First-principles data

Q: What does GGA-PBEsol give for Mo2 O6 Ta1 Ti1 in R3, #146 (at the lattice parameters of TiVMo2O6) (remark: doubtful: it relaxed to a cell whose proportions differ from the given one's by over 8%)?
A: The density of states within about 0.2 eV of the Fermi level is 0.678 states/eV per atom.

Task: estimate the MS1 result for Ge3 La1 Mg4 in P4/mmm, #123.
Answer: density of states within about 0.2 eV of the Fermi level 0.314 states/eV per atom

Q: What does HSE give for C4 Hf3 Nb1 in Pmmm, #47?
A: The density of states within about 0.2 eV of the Fermi level is 0.173 states/eV per atom.

Task: estimate the optB88-vdW result for Cr2Mn3Al in P4/mmm (at 20 GPa).
Answer: density of states within about 0.2 eV of the Fermi level 0.629 states/eV per atom

Task: estimate the AM05 result for delta-NbNi3 (ε_[010] = +2%, uniaxial).
Answer: density of states within about 0.2 eV of the Fermi level 0.683 states/eV per atom

Task: estimate the HSE result for Bi1 C1 La1 Ni2 in Cmcm, #63.
Answer: density of states within about 0.2 eV of the Fermi level 0.486 states/eV per atom

Task: estimate the r²SCAN+rVV10 result for Lu2RuNi3 in R-3m.
Answer: density of states within about 0.2 eV of the Fermi level 0.892 states/eV per atom

Q: What does GGA-PBEsol give for ordered Ba0.5Sr0.25Ca0.25 in Cmmm, #65?
A: The density of states within about 0.2 eV of the Fermi level is 1.155 states/eV per atom, the shear modulus (Hill average) is 7.15 GPa, the Young's modulus (Hill average) is 17.72 GPa, the Drude plasma energy (mean over directions) is 2.541 eV, the resistivity times mean free path, ρλ (mean over directions) is 27.02 10⁻¹⁶ Ω m² and the Poisson's ratio (Hill average) is 0.239.

Q: What does optB86b-vdW give for Bi1 O1 P1 Pb4 in I4mm, #107?
A: The density of states within about 0.2 eV of the Fermi level is 0.198 states/eV per atom.

Q: What does HSE give for Ta2 Ti1 W3 in P4/mmm, #123?
A: The density of states within about 0.2 eV of the Fermi level is 0.872 states/eV per atom.

Q: What does GGA-PBEsol give for C1 W1 in Cmcm, #63?
A: The density of states within about 0.2 eV of the Fermi level is 0.423 states/eV per atom and the mean Fermi velocity is 7.149 10⁵ m/s.

Task: estimate the GGA-PBEsol result for In1 Lu5 in P4/mmm, #123.
Answer: density of states within about 0.2 eV of the Fermi level 1.065 states/eV per atom, shear modulus (Hill average) 34.12 GPa, Young's modulus (Hill average) 84.30 GPa, elastic constant C11 94.85 GPa, elastic constant C12 18.76 GPa and elastic constant C13 43.01 GPa

Q: What does DFT-LDA give for ZrNi6Al in P4/mmm?
A: The density of states within about 0.2 eV of the Fermi level is 0.711 states/eV per atom.

Q: What does MVS give for P2O2S in P-3m1?
A: The density of states within about 0.2 eV of the Fermi level is 0.164 states/eV per atom.

Task: estimate the HSE result for Au1 Zn1 in P2_13, #198 (remark: doubtful: the k-mesh, or the interpolation on it, may be too coarse).
Answer: density of states within about 0.2 eV of the Fermi level 0.198 states/eV per atom

Q: What does HSE give for Ge2 La1 Ru2 in I4/mmm, #139 (at the lattice parameters of LaCo2Ge2)?
A: The density of states within about 0.2 eV of the Fermi level is 0.400 states/eV per atom.

Task: estimate the GGA-PBEsol result for Ba1 La1 O5 V2 in P4/mmm, #123.
Answer: density of states within about 0.2 eV of the Fermi level 0.620 states/eV per atom, spin polarisation near the Fermi level 33.72 % and largest spin moment on one atom 0.404 μB

Task: estimate the HSE result for PdTe2 in P-3m1 (-2.25% uniaxial strain along [0001], other dimensions held).
Answer: density of states within about 0.2 eV of the Fermi level 0.392 states/eV per atom, mean Fermi velocity 7.155 10⁵ m/s, energy relative to the unstrained cell 3.115 meV/atom and uniaxial stress, positive in tension -1.922 GPa

Task: estimate the GGA-PBEsol result for A15 V3Ga in Pm-3n, #223 (biaxially strained by -3% in the (001) plane).
Answer: density of states within about 0.2 eV of the Fermi level 1.383 states/eV per atom and mean in-plane stress, positive in tension -7.295 GPa

Q: What does HSE give for Au1 Ca2 Mg1 in P4/mmm, #123 (at the lattice parameters of Ca2AuAg)?
A: The density of states within about 0.2 eV of the Fermi level is 0.737 states/eV per atom and the mean Fermi velocity is 5.242 10⁵ m/s.

Q: What does r²SCAN give for Al3 Ga2 Mg3 Pd1 in P-62m, #189?
A: The density of states within about 0.2 eV of the Fermi level is 0.338 states/eV per atom.

Task: estimate the HSE result for Ca2ZnNi2 in Immm (+0.8% biaxial strain in the (100) plane).
Answer: density of states within about 0.2 eV of the Fermi level 0.378 states/eV per atom, energy relative to the unstrained cell 0.530 meV/atom and mean in-plane stress, positive in tension 0.603 GPa

Task: estimate the r²SCAN result for La2 Sb1 Se1 in R-3m, #166.
Answer: density of states within about 0.2 eV of the Fermi level 0.430 states/eV per atom, mean Fermi velocity 5.759 10⁵ m/s, Drude plasma energy (mean over directions) 3.717 eV, Drude plasma energy (in the basal plane) 3.567 eV, Drude plasma energy (along c) 4.000 eV and resistivity times mean free path, ρλ (mean over directions) 22.47 10⁻¹⁶ Ω m²

Task: estimate the LAK result for Al4 Ca1 in I4/mmm, #139.
Answer: density of states within about 0.2 eV of the Fermi level 0.256 states/eV per atom